According to transition-state theory on r2SCAN+rVV10 (no better than guessing on published processes), the initial uptake of tricarbonyl(trimethylenemethane)ruthenium after the inhibitor 3-hexyne (100 Pa; a full layer wherever it stays) on bare TiN(100) substrate compared with an amorphous Si3N4 substrate exposing 4.3 NH2 and 4.3 NH sites per nm² (precursor pressure at the surface 10 Pa) (remark: this method missed its lab check on sticking probabilities; first steps on ideal surfaces, not a film's selectivity; one patch of a glass that a learned potential made; the limits are for a further step that takes 1 s or no time; the slab has a lower form; this approach missed its lab check on selectivity; uptake on TiN(100) is rough) has a lower limit of log10 of the uptake rate on TiN(100) over that on Si3N4 (150 °C) of -14.4, a lower limit of log10 of the uptake rate on TiN(100) over that on Si3N4 (250 °C) of -14.1, a lower limit of log10 of the uptake rate on TiN(100) over that on Si3N4 (350 °C) of -14.0, a upper limit of log10 of the uptake rate on TiN(100) over that on Si3N4 (150 °C) of -5.5, a upper limit of log10 of the uptake rate on TiN(100) over that on Si3N4 (250 °C) of -3.0 and a upper limit of log10 of the uptake rate on TiN(100) over that on Si3N4 (350 °C) of -2.9.